DFT results

Q: What does r²SCAN+U give for CrZrF6 [I4/mmm]?
A: The energy of formation is -3.5 eV/atom.

Q: What does r²SCAN+rVV10 give for BiSnLa<sub>2</sub> [Cmcm, #63]?
A: The shear modulus is 28.0 GPa, the Young's modulus is 72.0 GPa, the Poisson ratio is 0.28, the density is 7.34 g/cm³, the hydrostatic bulk modulus is 55.1 GPa and the universal anisotropy index is 2.2.

Task: estimate the r²SCAN+rVV10 result for Eu<sub>2</sub>PbS<sub>3</sub> [P-3m1, #164].
Answer: sizes of spin moments (with spin-orbit coupling, Eu) 6.75 μB and net spin moment (with spin-orbit coupling) 13.93 μB per formula unit

Task: estimate the r2SCAN meta-GGA result for Sc<sub>2</sub>AsTe [R3m, #160].
Answer: interband ε2 (0.5 eV) 0.00, interband ε2 (0.75 eV) 0.38, interband ε2 (1 eV) 5.6, interband ε2 (1.25 eV) 10, interband ε2 (1.5 eV) 12 and interband ε2 (2 eV) 12

Task: estimate the r2SCAN meta-GGA result for ZnPd<sub>7</sub>Sb<sub>2</sub> [I4/mmm, #139].
Answer: unscreened plasma energy of free electrons 5.28 eV, least unscreened plasma energy over polarisations 4.69 eV, plasmonic quality −ε1/ε2 at 633 nm 0.40, sunlight absorbed by an opaque piece 36 %, daylight through a 10 nm film 25 % and width of hyperbolic range 0.00 eV

Q: What does r2SCAN meta-GGA give for Sn<sub>2</sub>O<sub>4</sub>C [P2<sub>1</sub>2<sub>1</sub>2<sub>1</sub>, #19]?
A: The field gradient Vzz (C) is 2.76 ×10²¹ V/m² and the field gradient's asymmetry (C) is 0.04.

Task: estimate the r2SCAN meta-GGA result for Zr<sub>3</sub>GeAs<sub>2</sub> [Immm, #71].
Answer: nearest neighbours (Zr–Ge) 2.72 Å and nearest neighbours (Zr–As) 2.73 Å

Q: What does r2SCAN meta-GGA give for BiGa<sub>2</sub>Zr<sub>5</sub> [I4/mcm, #140]?
A: The energy of formation is -0.6 eV/atom.

Q: What does r²SCAN+rVV10 give for CrH<sub>16</sub>C<sub>8</sub>O<sub>2</sub>Br<sub>2</sub> [P-1, #2]?
A: The shear modulus is 9.4 GPa, the Young's modulus is 23.7 GPa, the Poisson ratio is 0.26, the density is 2.24 g/cm³, the hydrostatic bulk modulus is 16.1 GPa and the universal anisotropy index is 1.4.

Task: estimate the r2SCAN meta-GGA result for Cu<sub>5</sub>YBa<sub>2</sub>S<sub>6</sub> [C2/m, #12].
Answer: field gradient Vzz (Ba) -2.49 ×10²¹ V/m², field gradient's asymmetry (Ba) 0.56, quadrupole coupling size (Ba) 14.2 MHz, highest NQR line (Ba) 7.47 MHz, field gradient Vzz (Y) -1.45 ×10²¹ V/m² and field gradient's asymmetry (Y) 0.36

Task: estimate the r2SCAN meta-GGA result for CsSbO<sub>2</sub> [C2/c, #15].
Answer: electron density of states mass 1.7 m_e, effective density of conduction states at 300 K 5.8e+19 per cm³, distance to the next conduction band 0.77 eV, hole mass 3.4 m_e, hole density of states mass 9.6 m_e and effective density of valence states at 300 K 7.5e+20 per cm³

Task: estimate the r2SCAN meta-GGA result for CrCeGe<sub>3</sub> [P6<sub>3</sub>/mmc, #194].
Answer: colour CIELAB (L*) 78, colour CIELAB (a*) 2, colour CIELAB (b*) 2 and colour CIELAB (C*) 2